crystal; system; theory; remark; result
a-InGaZnO (In:Ga:Zn = 3:1:2); "O atom (of a hydroxyl; neighbours Zn at 1.99 Å (which has 4 O), Zn at 2.04 Å (3 O), In at 2.40 Å (6 O); H at 0.995 Å; 1.0 Å from the defect) at interstitial H (charge -1; as a hydroxyl; nearest metals Zn at 2.4 Å, Zn at 2.4 Å, Zn at 2.5 Å, In at 2.8 Å and In at 2.9 Å)"; r2SCAN; "such values missed their lab check; a learned potential made the glass; metals trap two of the electrons, and in HSE06 such forms are almost never as stable as charge +1"; "NQCC C_Q for ¹⁷O -4.24 MHz; EFG tensor asymmetry 0.32"
amorphous oxide of In and Ga in the atomic ratio 1:2; "O atom (bonded to 3 Ga; 2.85 Å from the defect) at an O vacancy (charge 0; the missing O was bonded to 4 Ga; nearest metals Ga at 1.8 Å, Ga at 2.1 Å, Ga at 2.3 Å, Ga at 2.3 Å and Ga at 3.2 Å)"; LAK on r²SCAN geometries; "such values missed their lab check; a learned potential made the glass"; NQCC C_Q for ¹⁷O 6.55 MHz
amorphous InGaZnO4 of low density (5.53 g/cm³); "O atom (bonded to 1 In, 1 Ga and 1 Zn; 3.77 Å from the defect) at an O vacancy holding one H (charge +1; as H on metal; the missing O was bonded to 2 In, 1 Ga and 1 Zn; nearest metals Ga at 1.7 Å, Zn at 2.0 Å, In at 2.6 Å, In at 2.9 Å and Ga at 3.2 Å)"; HSE06 on r²SCAN geometries; "such values missed their lab check; a learned potential made the glass"; NQCC C_Q for ¹⁷O 6.14 MHz
amorphous oxide of Ga and Zn in the atomic ratio 1:5; "O atom (bonded to 4 Zn; 3.58 Å from the defect) at interstitial H (charge -1; as a hydroxyl; nearest metals Ga at 2.4 Å, Zn at 2.5 Å, Zn at 2.5 Å, Zn at 2.6 Å and Zn at 3.0 Å)"; LAK on r²SCAN geometries; "such values missed their lab check; a learned potential made the glass; it may ionize in a larger cell; metals trap two of the electrons, and in HSE06 such forms are almost never as stable as charge +1; includes a lasting rearrangement of the glass"; NQCC C_Q for ¹⁷O 1.64 MHz
glassy Ga2O3; O atom (bonded to 3 Ga at 1.83 to 1.91 Å), non-defective cell, melt-quench realization 1; r²SCAN with semicore states; "such values missed their lab check; a learned potential made the glass"; NQCC C_Q for ¹⁷O 6.06 MHz
a-InGaZnO (In:Ga:Zn = 2:1:1); O atom (bonded to 1 In and 2 Zn at 1.92 to 2.08 Å), non-defective cell, melt-quench realization 2; r²SCAN with semicore states; "such values missed their lab check; a learned potential made the glass"; NQCC C_Q for ¹⁷O 2.63 MHz
a-InGaZnO (In:Ga:Zn = 5:1:6); "O atom (bonded to 3 In and 1 Zn; to 4 In and 1 Zn without the defect; 3.54 Å from the defect) at an O vacancy (charge 0; the missing O was bonded to 4 In; nearest metals In at 1.5 Å, In at 2.1 Å, In at 2.2 Å, In at 2.6 Å and Zn at 3.7 Å)"; LAK on r²SCAN geometries; "such values missed their lab check; a learned potential made the glass"; NQCC C_Q for ¹⁷O 1.58 MHz
a-InGaZnO (In:Ga:Zn = 1:3:2); "O atom (bonded to 2 Ga and 1 Zn; 2.62 Å from the defect) at an O vacancy (charge 0; the missing O was bonded to 1 In, 1 Ga and 2 Zn; nearest metals Ga at 1.4 Å, Zn at 1.4 Å, In at 2.5 Å, Zn at 2.7 Å and Zn at 3.4 Å)"; r2SCAN; "such values missed their lab check; a learned potential made the glass"; "NQCC C_Q for ¹⁷O 4.32 MHz; EFG tensor asymmetry 0.76"
amorphous In-Ga oxide (In:Ga = 3:1); "O atom (bonded to 3 In and 1 Ga; 3.57 Å from the defect) at an O vacancy (charge +2; the missing O was bonded to 3 In and 1 Ga; nearest metals Ga at 1.9 Å, In at 2.3 Å, In at 2.5 Å, In at 2.5 Å and In at 3.4 Å)"; HSE06 on r²SCAN geometries; "such values missed their lab check; a learned potential made the glass; includes a lasting rearrangement of the glass"; NQCC C_Q for ¹⁷O -1.88 MHz
amorphous oxide of In and Zn in the atomic ratio 1:1; O atom (bonded to 1 In and 3 Zn at 1.98 to 2.09 Å), non-defective cell, melt-quench realization 4; LAK on r²SCAN geometries; "such values missed their lab check; a learned potential made the glass; the sign means little, as η is near 1"; NQCC C_Q for ¹⁷O 3.03 MHz
amorphous oxide of In and Ga in the atomic ratio 1:1; "O atom (bonded to 3 In and 1 Ga; 3.19 Å from the defect) at an O vacancy holding two H (charge +2; as one H on metal and a hydroxyl; the missing O was bonded to 1 In and 2 Ga; nearest metals In at 2.0 Å, Ga at 2.2 Å, Ga at 2.2 Å, Ga at 3.2 Å and In at 3.3 Å)"; HSE06 on r²SCAN geometries; "such values missed their lab check; a learned potential made the glass; the structure isn't a minimum in HSE06"; NQCC C_Q for ¹⁷O -2.23 MHz
a-InGaZnO (In:Ga:Zn = 1:2:1); "O atom (bonded to 1 In, 1 Ga and 1 Zn; 2.55 Å from the defect) at an O vacancy holding one H (charge -1; as H on metal; the missing O was bonded to 3 Ga; nearest metals In at 1.6 Å, Zn at 1.7 Å, In at 2.6 Å, Ga at 2.7 Å and Zn at 3.9 Å)"; r2SCAN; "such values missed their lab check; a learned potential made the glass; metals trap two of the electrons, and in HSE06 such forms are almost never as stable as charge +1; the sign means little, as η is near 1"; "NQCC C_Q for ¹⁷O 5.18 MHz; EFG tensor asymmetry 0.92"